Simulation summary

Within r2SCAN + T-matrix and Boltzmann transport, a Mo-for-In substitution (Mo<sub>In</sub>) in wurtzite indium nitride (P6<sub>3</sub>mc, no. 186) (charge state +3, free-carrier scattering neglected, defect concentration 1 × 10²⁰ cm⁻³, directionally averaged) (remark: this method missed its lab check on dopants that give free carriers; the defect's scattering is probably a little low; the change in the bonds probably reaches beyond the atoms calculated) is found to have a κ<sub>ph</sub> at 300 K for a 20 nm phonon-boundary scattering length of 8.61 W/(m·K), a κ<sub>ph</sub> at 300 K for a 100 nm phonon-boundary scattering length of 17.3 W/(m·K) and a κ<sub>ph</sub> at 300 K for a 1000 nm phonon-boundary scattering length of 32.2 W/(m·K). The Si interstitial (Si<sub>i</sub>) in beta-gallium oxide (defects of charge +4 at 1 x 10^20 /cm^3, no scattering by free electrons or holes, axis convention a > c > b) was studied in HSE06 (partly with r2SCAN force constants) + T-matrix and Boltzmann transport (remark: the same calculation in r2SCAN missed its lab check on dopants that give free carriers; the defect's scattering is probably a little low; rough, as a distortion around the defect is nearly unstable), where its κ<sub>L</sub> along a at 300 K equals 6.41 W/(m·K), its phonon thermal conductivity in the b direction at 300 K equals 9.52 W/(m·K) and its lattice thermal conductivity perpendicular to the ab plane at 300 K equals 9.01 W/(m·K).